Calculated properties

As2 Fe4 Sc1 [P4₂/mnm]
functional: PBEsol+DMFT
largest lasting moment of a d shell in the paramagnet: 0.722 μB
largest instantaneous moment of a d shell: 1.893 μB
mass enhancement of the quasiparticles: 1.944

2H-ScCuO2 [P63/mmc], Mo substituting for Sc, 1 in 8
functional: PBEsol+DMFT
largest lasting moment of a d shell in the paramagnet: 2.701 μB
largest instantaneous moment of a d shell: 2.886 μB

Ga3 Ir4 Mn1 [I4/mmm]
functional: PBEsol+DMFT
largest lasting moment of a d shell in the paramagnet: 3.826 μB
largest instantaneous moment of a d shell: 3.946 μB

Cd2HgTe3 [C2], V substituting for Cd, 25% V
functional: PBEsol+DMFT
largest lasting moment of a d shell in the paramagnet: 3.138 μB
largest instantaneous moment of a d shell: 3.329 μB

Fe4 Hf7 Ta4 Ti1 [C2/m]
functional: PBEsol+DMFT
largest lasting moment of a d shell in the paramagnet: 0.622 μB
largest instantaneous moment of a d shell: 1.784 μB
mass enhancement of the quasiparticles: 1.520

Ag1 Cu1 O4 Ru1 [Imma], neutral Ag monovacancy, simulation box of 28 atoms
functional: PBEsol+DMFT
largest lasting moment of a d shell in the paramagnet: 2.088 μB
largest instantaneous moment of a d shell: 2.489 μB

Co1 P1 Pd1 [P4/nmm]
functional: PBEsol+DMFT
largest lasting moment of a d shell in the paramagnet: 0.047 μB
largest instantaneous moment of a d shell: 1.353 μB
mass enhancement of the quasiparticles: 1.176

O3 Sr1 Zr1 [Pnma], Mo at the Zr position, 25% Mo doping
functional: PBEsol+DMFT
largest lasting moment of a d shell in the paramagnet: 1.747 μB
largest instantaneous moment of a d shell: 2.122 μB